DFT results

crystal; system; functional; remark; result
low-density amorphous SiO2; reaction Si-O + HF → Si-F + H-O of one molecule with one Si-O bond, one site picked for a low-lying product, d(Si–O) = 1.63 Å, ∠Si–O–Si = 160°, attacked Si bound to 4 O, leaving O to 2 Si; transition-state theory on r2SCAN+rVV10; "not checked against measurements; the glass is a bond-switching model; no tunnelling or back reaction"; "pre-exponential factor including the ZPE term at 25 °C (log10 of the value in s⁻¹) 13.3; common logarithm of the rate constant in s⁻¹ at T = 400 °C, given a molecule neighboring the bond 5.0; log10(r/s⁻¹) for the per-bond rate r at 400 °C and an equilibrium gas pressure of 1 bar 1.4; pre-exponential factor including the ZPE term at 400 °C (log10 of the value in s⁻¹) 12.5; common logarithm of the rate constant in s⁻¹ at T = 900 °C, given a molecule neighboring the bond 7.9; log10(r/s⁻¹) for the per-bond rate r at 900 °C and an equilibrium gas pressure of 1 bar 3.2"
a-InGaZnO4 (cooling rate 270 K/ps); "In atom (bonded to 5 O; 2.57 Å from the defect) at interstitial H (charge -1; as H on metal; nearest metals In at 1.8 Å, In at 1.9 Å, In at 2.6 Å, Zn at 3.2 Å and In at 3.6 Å)"; HSE06 on r2SCAN geometries; "such values missed their lab check, which had only other elements; a learned potential made the glass; usually not the lowest form at this charge"; ¹¹⁵In NQCC (C_Q) -262 MHz